Simulation summary

crystal, space group, case, theory, remark, result
ZrPt3Si4, Pm, "+3% biaxial strain in the (001) plane, other dimensions held", DFT (PBEsol), -, "density of states within about 0.2 eV of the Fermi level 0.510 states/eV per atom; energy relative to the unstrained cell 25.70 meV/atom; mean in-plane stress, positive in tension 7.778 GPa"
NiAl7, P-6m2, +1.5% biaxial strain in the (0001) plane, DFT (PBE), -, density of states within about 0.2 eV of the Fermi level 0.385 states/eV per atom
alpha-WB, "I41/amd, tetragonal", -1.5% strain applied along the [001] axis, DFT (r2SCAN), -, "density of states within about 0.2 eV of the Fermi level 0.282 states/eV per atom; energy relative to the unstrained cell 3.792 meV/atom; uniaxial stress, positive in tension -7.804 GPa"
HfZr2MoSi4, "Pmmm, orthorhombic", -, DFT (PBE), -, density of states within about 0.2 eV of the Fermi level 0.575 states/eV per atom
rhombohedral Sb, "R-3m, rhombohedral", -, DFT (LDA), doubtful, density of states within about 0.2 eV of the Fermi level 0.087 states/eV per atom
YNi2B2C, "I4/mmm, tetragonal", -, rSCAN, -, density of states within about 0.2 eV of the Fermi level 0.474 states/eV per atom
VW3CN3, "P3m1, trigonal", -, DFT (PBEsol), -, density of states within about 0.2 eV of the Fermi level 0.433 states/eV per atom
Ti2InC MAX phase, -, under an applied pressure of 12 GPa, DFT (LDA), -, density of states within about 0.2 eV of the Fermi level 0.288 states/eV per atom
PdNi3Ag2Sn2, "Pm, monoclinic", -, DFT (PBE), -, density of states within about 0.2 eV of the Fermi level 0.594 states/eV per atom
TiTaRu2, "Fm-3m, cubic", -, DFT (PBE), doubtful, density of states within about 0.2 eV of the Fermi level 0.869 states/eV per atom
CrMoN2, P63/mmc, -, DFT (PBEsol), doubtful, density of states within about 0.2 eV of the Fermi level 0.644 states/eV per atom
TaZrCN, "R3m, rhombohedral", -, SCAN, -, density of states within about 0.2 eV of the Fermi level 0.282 states/eV per atom; mean Fermi velocity 7.876 10⁵ m/s
ZrTiSe4, "P2/m, monoclinic", under biaxial strain of +1% in the (100) plane, DFT (r2SCAN), doubtful, density of states within about 0.2 eV of the Fermi level 0.111 states/eV per atom
ThCr2Si2-type LaCo2P2, -, under biaxial strain of +2% in the (110) plane, DFT (PBE), -, density of states within about 0.2 eV of the Fermi level 0.814 states/eV per atom
Zr2CN, P4/mmm, "+3% biaxial strain in the (100) plane, other dimensions held", DFT (PBEsol), -, "density of states within about 0.2 eV of the Fermi level 0.267 states/eV per atom; mean Fermi velocity 7.732 10⁵ m/s; energy relative to the unstrained cell 39.85 meV/atom; mean in-plane stress, positive in tension 16.26 GPa"
RuNiAl4, "I4/mmm, tetragonal", under biaxial strain of -1.5% in the (001) plane, DFT (PBEsol), -, "density of states within about 0.2 eV of the Fermi level 0.457 states/eV per atom; energy relative to the unstrained cell 6.134 meV/atom; mean in-plane stress, positive in tension -4.214 GPa"
Co2Ir2GeSi3, Pm, -, DFT (PBEsol), -, density of states within about 0.2 eV of the Fermi level 0.368 states/eV per atom
VPtS2Se2, "P-3m1, trigonal", -, PBE+D3(BJ), -, density of states within about 0.2 eV of the Fermi level 0.341 states/eV per atom; spin polarisation near the Fermi level 58.72 %; largest spin moment on one atom 1.158 μB
NbTi3Si4, Pmmm, -, DFT (PBEsol), -, density of states within about 0.2 eV of the Fermi level 0.552 states/eV per atom
NbPtTe4, "P2/m, monoclinic", -, DFT (LDA), -, density of states within about 0.2 eV of the Fermi level 0.667 states/eV per atom
TaOTe, "Cmmm, orthorhombic", with the lattice vectors of TaOSe, LAK, -, density of states within about 0.2 eV of the Fermi level 0.441 states/eV per atom
NbCr2Si6, C222, "+2% biaxial strain in the (001) plane, other dimensions held", TPSS, -, density of states within about 0.2 eV of the Fermi level 0.446 states/eV per atom
ZrW2N3, I4/mmm, -, r2SCAN+SOC, -, density of states within about 0.2 eV of the Fermi level 0.484 states/eV per atom
CuIn, "R-3m, rhombohedral", -, DFT (PBE), -, density of states within about 0.2 eV of the Fermi level 0.401 states/eV per atom
In2GaSb3, "P3m1, trigonal", -3% strain applied along the [0001] axis, DFT (r2SCAN), -, density of states within about 0.2 eV of the Fermi level 0.023 states/eV per atom
Ni2In5, "I4/mmm, tetragonal", under an applied pressure of 8 GPa, vdW-DF-cx, doubtful, density of states within about 0.2 eV of the Fermi level 0.409 states/eV per atom
Au2CdSnTe4, "I-42m, tetragonal", under an applied pressure of 1 GPa, DFT (PBE), -, density of states within about 0.2 eV of the Fermi level 0.108 states/eV per atom
Zn2SbBr, R3m, -, PBEsol+D3(BJ), -, density of states within about 0.2 eV of the Fermi level 0.144 states/eV per atom
MoTaTe4, P-6m2, -, DFT (PBEsol), -, density of states within about 0.2 eV of the Fermi level 0.544 states/eV per atom
bcc Nb, -, -, DFT (PBE), -, density of states within about 0.2 eV of the Fermi level 1.541 states/eV per atom; mean Fermi velocity 5.524 10⁵ m/s
CaMnFeP2, "I-4m2, tetragonal", under biaxial strain of -1% in the (001) plane, DFT (r2SCAN), -, density of states within about 0.2 eV of the Fermi level 0.819 states/eV per atom
Li3Ga2, "R-3m, rhombohedral", -, DFT (r2SCAN), -, density of states within about 0.2 eV of the Fermi level 0.174 states/eV per atom